Simulation summary

1. gaseous CF2ICF2I, name: tetrafluoro-1,2-diiodoethane: binary-encounter-Bethe (BEB) theory on G0W0 levels//ωB97X-D3(BJ) (remark: not checked against measurements) total ionization cross section at an incident electron energy of 100 eV 16.9 Å², total ionization cross section at an incident electron energy of 200 eV 13.8 Å², total ionization cross section at an incident electron energy of 500 eV 8.43 Å², total ionization cross section at an incident electron energy of 1000 eV 5.20 Å²
2. gaseous ZnH(OH), name: hydrido(hydroxo)zinc: binary-encounter-Bethe (BEB) theory on G0W0 levels//ωB97X-D3(BJ) (remark: not checked against measurements) total ionization cross section at an incident electron energy of 100 eV 5.51 Å², total ionization cross section at an incident electron energy of 200 eV 4.98 Å², total ionization cross section at an incident electron energy of 500 eV 3.40 Å², total ionization cross section at an incident electron energy of 1000 eV 2.23 Å²